rhombohedral BTO, Mo(i)
functional: DD-RSH-CAM
remark: the guest may have taken a host atom's site
d_min(Mo–O), q = +6: 1.78 angstrom
d_min(Mo–O), q = +5: 1.78 angstrom
d_min(Mo–O), q = +4: 1.81 angstrom
d_min(Mo–O), q = +3: 1.89 angstrom

monoclinic zirconium dioxide (#14), Mo(Zr)
functional: DD-RSH-CAM
remark: this charge state isn't settled
d_min(Mo–O), q = -4: 2.08 angstrom
molybdenum displacement from the lattice site in the -4 charge state: 0.66 angstrom